DFT results

At the ωB97M-V/C-PCM//B3LYP-D4 level, the aqueous cleavage of the Si-N bond of Si(NH2)3-N(SiH3)2 (a cluster model of silicon nitride) by HF with H3O⁺ (3 further explicit waters, etchant at 1 mol/L, its parts already together, associative path) (remark: this method missed its lab check) shows a ΔG(separated reactants → adduct Int4) at 25 °C of -169.4 kJ/mol, a free energy of TS5 (2 H transfers) relative to isolated reactants at 25 °C of -76.6 kJ/mol, a Gibbs energy change from the separated reactants to the fifth intermediate (adduct) at 25 °C of -99.5 kJ/mol, a free-energy change at 25 °C on going from the separated reactants to the sixth transition state (cleavage of the Si-N bond) of -96.4 kJ/mol and a relative Gibbs energy of the post-reaction complex (25 °C, separated reactants as zero) of -198.2 kJ/mol.
At the ωB97M-V//ωB97X-D3(BJ) level, the gas-phase dissociation MoO(Me-amd)2 → MoO(Me-amd) + Me-amd (Me-amd: N,N'-dimethylacetamidinato) (remark: not checked against measurements) shows a ΔE_diss(0 K) of 4.69 eV.
At the harmonic transition-state theory on optB88-vdW//rev-vdW-DF2 level, the reaction Ru(chd)(CO)3* → Ru(cyclo[CH2CHCHCHCHCH])(CO)3* + H* on Ru(0001) precovered with 10.1 O per nm² (1.59 nm² cell, chd: 1,3-cyclohexadiene) (remark: the same calculation in rev-vdW-DF2 missed its lab check on clean surfaces' barriers) shows a decadic logarithm of the forward rate coefficient in s⁻¹ at 200 °C of 9.0, a decadic logarithm of the forward rate coefficient in s⁻¹ at 300 °C of 10.4, a decadic logarithm of the forward rate coefficient in s⁻¹ at 400 °C of 11.4, a log10 of the reverse rate coefficient in s⁻¹ per surface site at 300 °C, for unit coverages of the reacting species of 5.3 and a log10 of the unblocked reaction probability per gas-surface encounter at 300 °C (no blocking by the layer) of -0.7.
At the r²SCAN with spin–orbit coupling + Boltzmann transport with a constant mean free path level, BaCd2 (Imma) (structure optimized with r2SCAN, axes chosen so that c > b > a) (remark: not checked against measurements) shows a three-axis-averaged transverse orbital Δρ/ρ(0) at Bℓ = 100 T nm (ℓ the mean free path) of 4.1 %, a three-axis-averaged transverse orbital Δρ/ρ(0) at Bℓ = 1000 T nm (ℓ the mean free path) of 88 %, a longitudinal orbital MR (three-axis average, field × mean free path = 100 T nm) of 1.9 % and a longitudinal orbital MR (three-axis average, field × mean free path = 1000 T nm) of 27 %.
According to B3LYP-D4/C-PCM with no outer waters, [CrO2(O2)(OH)]⁻(aq) (roughly trigonal bipyramidal, singlet, ligand bound by 2 O; ligand, in any protonation state: peroxide) has a highest normal-mode frequency (harmonic) of 3779 1/cm.
According to LAK on r²SCAN geometries, β-Ga2O3:Sb (C2/m) with [Sb] = 1.6×10²¹ cm⁻³ (4.17% of the Ga sites) (r2SCAN cell dimensions of the dopant-free crystal, periodic neutral dopants on 6-coordinate sites with O ligands, local point group m, spin-orbit effects excluded) (remark: not checked against measurements; another form is close in energy, and other methods may prefer it; one dopant per cell can't show mixed charge states) has a host-band free-carrier count per dopant of 0.00.
According to r²SCAN+rVV10//rev-vdW-DF2, the reaction 7/6 [Al(N(CH3)2)3]2(g) + TiCl4(g) → TiAl(s) + 4/3 AlCl3(g) + 7/2 HN(CH3)2(g) + 7/2 CH3NCH2(g) (remark: this method missed its lab check, putting depositions too far uphill) has a reaction energy without zero-point or thermal corrections of 8.69 eV, a ΔrG at 200 °C, pi = 1 bar for every gas of 3.25 eV, a ΔrG at 300 °C, pi = 1 bar for every gas of 2.20 eV and a ΔrG at 400 °C, pi = 1 bar for every gas of 1.17 eV.
According to HSE06 hybrid DFT, rhodium in an interstitial position (Rh_i) in diamond cubic elemental silicon (Fd-3m) (charge 0, spin 1/2, about C2v symmetry, nucleus: Si with 4 Si at 2.35 to 2.36 Å, 4.44 Å from the atom with the most spin, mean of 4 alike) (remark: sensitive to the k-mesh) has a Voronoi spin population of the atom of 0.013 electrons, a net s-electron spin within the atom's projector augmented-wave sphere of 0.002 electrons and an atomic p spin population ρp (PAW sphere) of 0.005 electrons.
At the DD-PBE0 on HSE06 geometries level, a carbon-on-silicon substitution paired with a carbon-on-oxygen substitution (CSi–CO) in α-quartz silicon(IV) oxide (P3_221) (charge +1, spin 1/2, about C1 symmetry, nucleus: C with 2 O at 1.28 Å and 1 C at 1.45 Å, part of the defect, 1.45 Å from the atom with the most spin) shows a carbon-13 contact hyperfine coupling of -21.9 MHz, a ¹³C anisotropic hyperfine parameter b (A∥ = a + 2b) of 7.04 MHz and a Voronoi spin population of the atom of 0.087 electrons.
According to HSE06 on r²SCAN+rVV10 geometries, the 8-formula-unit perovskite SrTiO3 cell containing 1 Ga and 1 Nb in place of Ti atoms (lowest-energy config. found, stress σ = 0, s.g. P1) (remark: not checked against measurements) has a theoretical band-gap energy of 3.5 eV.
According to ωB97M-V//ωB97X-D3(BJ), the gas-phase dissociation WCl3Br2⁺ → WCl3Br⁺ + Br (remark: not checked against measurements; far from the other functionals) has a ΔE_diss(0 K) of 1.41 eV.
According to RPBE, the Si vacancy on Pt-terminated I4/mmm Pt2Si(101) (unreconstructed surface, lowest-energy termination) (remark: the same calculation in r2SCAN missed its lab check on pure metals' adatoms; a lower path may exist; this ideal face wouldn't be stable in equilibrium) has a diffusion barrier Em along [010] of 1.86 eV, a diffusion activation energy parallel to [010], including the defect formation energy, for the stoichiometric crystal at 300 °C of 3.47 eV, a hopping barrier across [010] of 2.03 eV and an E_f + Em, diffusion ⊥ [010], stoichiometric, 300 °C of 3.64 eV.